Within harmonic transition-state theory on rev-vdW-DF2, CH3NH2(ads) → CH3NH(ads) + H(ads) on Ni-terminated δ-Ni2Si(100) (axes b < a < c) (remark: this method missed its lab check on barriers) is found to have a log10(k1/s⁻¹), forward step, T = 200 °C of -0.7, a log10(k1/s⁻¹), forward step, T = 300 °C of 1.6, a log10(k1/s⁻¹), forward step, T = 400 °C of 3.2, a lg(k_rev/s⁻¹) at 300 °C, site-normalised, unit coverages of 2.6 and a log10 of the reactive sticking coefficient at 300 °C of -3.0.

Within transition-state theory on optB88-vdW//r2SCAN+rVV10, bis(ethylcyclopentadienyl)ruthenium adsorbed on a full inhibitor layer of butanethiol (bound by BuSH → C4H9S* + ½ H2; 5.9 per nm²) on bare (110) face of molybdenum (1.54 nm² cell, gas at 10 Pa) (remark: not checked against measurements; with estimated vibrations) is found to have a lg θeq for molecular adsorption at 250 °C, with no reactions considered of -8.9.

An H atom (of a hydroxyl; nearest O at 0.988 and 1.80 Å; its O has Zn at 2.08 Å (which has 4 O), Zn at 2.08 Å (5 O), In at 2.18 Å (5 O)) at interstitial H (charge +1; as a hydroxyl; nearest metals Zn at 2.5 Å, Zn at 2.6 Å, Ga at 2.7 Å, In at 2.7 Å and In at 2.9 Å) in amorphous phase of In-Ga-Zn-O with 2:2:1 cation stoichiometry was studied in r²SCAN (remark: such values missed their lab check, which had only other elements; a learned potential made the glass), where its C_Q(²H) equals 0.227 MHz and its EFG asymmetry parameter η equals 0.04.

Within ωB97X-D3(BJ), gaseous RhCp(CO)(PF3)⁺ (doublet, cation of: carbonyl(cyclopentadienyl)(trifluorophosphine)rhodium) is found to have a Hirshfeld partial charge on rhodium of 0.32 e, a Hirshfeld charge on the Cp ligand of 0.34 e, a sum of Hirshfeld atomic charges over the CO ligand of 0.12 e, a Hirshfeld (stockholder) charge on the trifluorophosphane ligand of 0.22 e, an unpaired spin population on rhodium from Hirshfeld analysis of 0.59 and a Hirshfeld ρ_spin(Cp) of 0.30.

Within r2SCAN on r2SCAN+rVV10 geometries, a C atom (bonded to O and 2 C, and to Cu of the surface; C-O 1.31 Å, C-C 1.40 to 1.53 Å, C-surface Cu 2.36 Å) of intact adsorbed hexafluoroacetylacetone (enol) on adsorbate-free Cu (111) facet (coverage 1.14 per nm²) is found to have a ground-state Bader charge of C of 0.66 e, a Bader charge on C in the core-hole state, including the charge of the hole of -0.48 e and an extra electrons in the adsorbate's Bader volumes with the core hole relative to the ground state (overestimate of charge transfer) of 0.79.

the gas-phase reaction W(CO)5(PH3) → W(CO)5 + PH3 was studied in a collision-limit estimate on r2SCAN-D4//PBE0-D3(BJ) (remark: not checked against measurements), where its upper bound on log10(k∞/s⁻¹) at 200 °C equals 0.5, its upper bound on log10(k∞/s⁻¹) at 300 °C equals 3.6 and its upper bound on log10(k∞/s⁻¹) at 400 °C equals 5.8.

Tricarbonyl(trimethylenemethane)ruthenium adsorbed on a full inhibitor layer of butanal (bound by butanal → C4H7O* + ½ H2; 5.6 per nm²), less one molecule per cell, on pristine (100) surface of TiN (1.78 nm² cell) was studied in transition-state theory on optB88-vdW//r2SCAN+rVV10 (remark: not checked against measurements; with estimated vibrations), where its Arrhenius E_des for intact molecular desorption at 250 °C equals 0.53 eV, its lg(k_des/s⁻¹), molecular desorption, T = 150 °C equals 11.2 and its lg(k_des/s⁻¹), molecular desorption, T = 250 °C equals 12.4.

Within HSE06 (partly with r2SCAN force constants) + T-matrix and Boltzmann transport, Si at the Ga position in GaN (gallium(III) nitride) (charge +1, no free-carrier scattering, 1e20 defects/cm³) (remark: the same calculation in r2SCAN missed its lab check on dopants that give free carriers; the defect's scattering is probably a little low) is found to have a 300 K lattice thermal conductivity k⊥c of 169 W m⁻¹ K⁻¹ and a c-axis lattice thermal conductivity κL at 300 K of 159 W m⁻¹ K⁻¹.

Within rev-vdW-DF2, coherently strained Pd on Mo(100) (remark: the same calculation in r2SCAN+rVV10 missed its lab check on wetting) is found to have a layer 1 addition energy per atom, relative to the equilibrium bulk metal (negative: wets) of -0.83 eV, an energy change per atom on transferring metal from its unstrained bulk to monolayer 2 of -0.13 eV, an energy change per atom on transferring metal from its unstrained bulk to monolayer 3 of 0.19 eV, a change in surface free energy from the first ML at 0 K, with the metal chemical potential set to the bulk metal of -1.33 J m⁻², a cohesive energy per atom of the first monolayer on the substrate, including film–substrate bonding, vs. free atoms (positive = bound) of 4.85 eV and a subsurface burial energy of the first monolayer, per atom (negative if burial is favored) of 1.83 eV.

Interstitial Co in B4C (space group Cm) was studied in HSE06 (remark: a lower state may be missing; this method missed its lab check), where its highest stable charge q equals 2 e and its lowest value of q among the stable charge states equals -1 e.

the gas-phase reaction TeEt2 + NH3 → TeEt(NH2) + C2H6 was studied in ωB97M-V//PBE0-D3(BJ) (remark: not checked against measurements; the barrier from the reactants' complex may be much higher), where its single-step enthalpy barrier at 298 K from separated reactants equals 290.5 kJ mol⁻¹, its one-step Gibbs free energy barrier at 298 K and 1 bar relative to the separated reactants equals 332 kJ mol⁻¹, its one-step Gibbs free energy barrier at 500 K and 1 bar relative to the separated reactants equals 361 kJ mol⁻¹ and its one-step Gibbs free energy barrier at 700 K and 1 bar relative to the separated reactants equals 389 kJ mol⁻¹.

wurtzite MgO with 8 Be for Mg in 16 formula units (one quasi-random cell, stress-free, space group P1) was studied in r2SCAN+rVV10 (remark: not checked against measurements; the wurtzite cell's phonons weren't tested), where its shortest lattice parameter equals 3.065 Å, its intermediate lattice parameter equals 3.087 Å, its longest lattice parameter equals 4.581 Å, its V per formula unit equals 18.35 Å³ and its maximum displacement from an ideal lattice site equals 0.60 Å.

a single aluminum atom adsorbed on the Al/Lu-terminated (111) facet of Al3Lu in the L12 phase (ideal cut) was studied in PBEsol (remark: the same calculation in r2SCAN missed its lab check on pure metals' adatoms; this ideal face wouldn't be stable in equilibrium), where its barrier height for migration equals 0.71 eV.

Within DD-RSH-CAM, Li on Cd's site in wurtzite CdSe (space group P63mc) is found to have a nearest-neighbour Li–Se distance, charge state +1 of 2.40 Å, a displacement of Li from the lattice site in charge state +1 of 0.50 Å, a nearest-neighbour Li–Se distance, charge state -1 of 2.52 Å and a displacement of Li from the lattice site in charge state -1 of 0.02 Å.

Within HSE06-D3//r2SCAN+rVV10, EtSH adsorbed on amorphous Si2N2O with 1.7 NH2, 3.4 OH and 3.4 NH per nm² (coverage 0.85 per nm², intact) (remark: not checked against measurements; one small patch, and a learned potential made the glass; the surface is metastable, as it has a lower form) is found to have an adsorbate binding energy Eb (more negative = stronger binding) of -0.63 eV.

Within r²SCAN, a Zn atom (bonded to 4 O; 3.60 Å from the defect) at an O vacancy (charge 0; the missing O was bonded to 1 In, 1 Ga and 2 Zn; nearest metals Ga at 1.7 Å, Zn at 1.8 Å, Zn at 1.9 Å, In at 2.6 Å and Ga at 3.3 Å) in amorphous phase of In-Ga-Zn-O with 3:1:2 cation stoichiometry (remark: such values missed their lab check; a learned potential made the glass) is found to have a C_Q(⁶⁷Zn) of -18.5 MHz and an EFG asymmetry parameter η of 0.51.

Within PBEsol, S at the P position in zinc-blende aluminium phosphide (space group F-43m) (charge +1) is found to have a separation between the sulfur atom and each of its 4 nearest aluminum atoms of 2.43 Å and a stretching force constant between sulfur and each of its 4 nearest aluminum atoms of 2.8 eV/Å².

NH3 adsorbed on Ni(111) (0.85 nm² cell) was studied in rev-vdW-DF2 (remark: not checked against measurements), where its average E_ads at 1.2 adsorbates/nm², negative for exothermic adsorption equals -0.98 eV, its average E_ads at 2.4 adsorbates/nm², negative for exothermic adsorption equals -0.87 eV, its average E_ads at 3.5 adsorbates/nm², negative for exothermic adsorption equals -0.77 eV, its average E_ads at 4.7 adsorbates/nm², negative for exothermic adsorption equals -0.69 eV and its average E_ads at 5.9 adsorbates/nm², negative for exothermic adsorption equals -0.56 eV.

gaseous NiCl2(NH3) (name: amminedichloronickel) was studied in ωB97M-V//ωB97X-D3(BJ), where its ΔE_relax (anion, neutral geometry → anion geometry) equals -0.08 eV.

An O atom (bonded to 2 Ti at 1.93 to 2.07 Å and 1 Zr at 2.13 Å; 2.0 Å into the monoclinic ZrO2(010) from the electrode's outer plane) in a stack of TiN(001)/m-ZrO2(010)/TiN(001) stack with 5.5 extra O atoms per nm² was studied in r2SCAN ΔSCF (remark: atoms' shifts narrowly missed their lab check; one small model of the interface; the shift's zero is unsure by a few tenths of an eV), where its O 1s binding energy shift relative to the average in monoclinic ZrO2(010) at 3 to 5.5 Å from the metal equals -0.79 eV.

Al on Ga's site next to interstitial F in InGaZnO4 (space group P2/m) (Ga and Zn ordered in rows, charge +2, spin 3/2, about C1 symmetry, nucleus: O with 1 Ga at 1.85 Å and 1 Al at 1.96 Å, with the most spin) was studied in PBEsol on HSE06 geometries, where its Fermi contact hyperfine coupling a_iso of ¹⁷O equals -8.00 MHz, its anisotropic ¹⁷O hyperfine coupling constant b (A∥ = a + 2b) equals -24.1 MHz, its CQ(¹⁷O) equals -6.12 MHz and its Voronoi spin population of the atom equals 0.484 electrons.

Within r2SCAN+rVV10, an unsupported 8-cation-layer (101) slab cleaved from ferroelectric o-HfO2 (Pca21) (polar axis c, with 1 HF taken up on each face per 36 Å² cell) (remark: not checked against measurements; includes the effect of the field from its faces' net charge) is found to have a slab energy in excess of the bulk crystal and free HF at 0 K, divided by the total area of both surfaces of 1.005 J m⁻², a relative energy (references: bulk monoclinic P21/c and free HF, 0 K) of 330.1 meV per cation and a ΔE_ads per HF vs. the bare slab (exothermic if negative) of -3.100 eV.

An F atom (bonded to Xe, and to Al of the surface) of intact adsorbed XeF2 on bare alpha-Al2O3 (0001) (coverage 0.73 per nm²) was studied in PBEsol ΔSCF on r2SCAN+rVV10 geometries (remark: its lab check passed, but had no case like this; at best metastable, as a reacted form is lower; less sure, as electrons probably drifted into a level that the hole pulls down), where its F 1s core ionization energy (relative to the vacuum level of the surface with no adsorbate, calibrated using one experimental peak) equals 690.82 eV.

the gas-phase silylation Ir(MeCp)(cod) + SiH4 → Ir(SiH3)(cod) + MeCpH (MeCpH: 1-methylcyclopentadiene, cod: 1,5-cyclooctadiene) was studied in PBE0-D3(BJ)//ωB97X-D3(BJ) (remark: not checked against measurements), where its enthalpy of the singlet transition state for step 2 of 2 relative to the separated reactants at 298 K equals 100.7 kJ mol⁻¹.

the gas-phase dissociative electron attachment e⁻ + CoF(OH) → CoF + OH⁻ was studied in PBE0-D3(BJ)//ωB97X-D3(BJ) (remark: not checked against measurements; a ground state's spin is unsure), where its minimum energy thermochemically required for the reaction at 0 K equals 2.62 eV.

Within HSE06, holes self-trapped as a peroxide in the +2 charge state in amorphous indium gallium oxide (In:Ga atomic ratio 1:5) (on atoms within a few Å of an O site at the top of the valence band, originally bonded to Ga at 1.77 Å, Ga at 1.79 Å) (remark: a learned potential made the glass; not checked against measurements, and a related check on crystals missed; a single hole may be bound too weakly; one site in one model) is found to have an effective correlation energy U_eff of -0.10 eV.

Within HISS, the N interstitial in Si (elemental silicon) (net spin 1 μB at charge 0 and 0 μB at charge -1, in a metastable form at charge -1) (remark: such values missed their lab check) is found to have an emission FWHM at 0 K for hole capture in charge state -1 of 0.18 eV.

Within r2SCAN + T-matrix and Boltzmann transport, Si at the Ga position in GaSb (gallium(III) antimonide) (charge +1, no free-carrier scattering, 1e20 defects/cm³, 300 K, relaxation-time approximation) (remark: this method missed its lab check on dopants that give free carriers; the defect's scattering is probably a little low) is found to have a frequency below which phonons carry 50% of the heat of 1.1 THz and a Λph at 50% cumulative κph of 600 nm.

Within ωB97X-D3(BJ), gaseous SiF2(NH2)⁺ (singlet, cation of: amidodifluorosilicon) is found to have a zero-point energy of 0.914 eV, a lowest harmonic vibrational wavenumber of 266 cm⁻¹ and a max. harmonic vib. freq. of 3637 cm⁻¹.

rhombohedral InGaZnO4 (R3m) with Nb substituting for 11.1% of the Zn (1.4×10²¹ dopants per cm³) (crystal with Ga and Zn in separate layers, periodic array of neutral dopants, at the undoped r2SCAN lattice, no spin-orbit coupling) was studied in TASK on r2SCAN geometries (remark: the same calculation in HSE06 missed its lab check), where its calculated doping-induced change in the separation of the host-like conduction and valence band edges equals 0.162 eV.

The reaction Hf* + 4 F* + 2 SiBr4(g) → Hf vacancy + HfF2Br2(g) + 2 SiFBr3(g) at a top Hf atom (originally bonded to 6 F) on HfF4 (amorphous) (1.39 nm² cell) was studied in ωB97M-V//r2SCAN+rVV10 (remark: r2SCAN+rVV10 missed its lab check on which materials etch; one site of one small amorphous model), where its overall reaction energy per removed atom equals 2.35 eV.

Within r2SCAN+rVV10, the reaction GeH4(g) → GeH3* + H* (dissociative adsorption) at the two atoms of one dimer (bare Si and bare Si) on bare Si0.75Ge0.25(001)-2×1 surface (2.41 nm² cell) (remark: one random arrangement of the alloy) is found to have a ZPE(TS) − ZPE(adsorbed state) of -0.03 eV, a zero-point vibrational contribution to the energy of the activated complex, relative to the separated reactants of 0.00 eV, a zero-point energy correction to the adsorption energy before reaction of 0.03 eV and a ZPE correction to the reaction energy, separated reactants → product of 0.05 eV.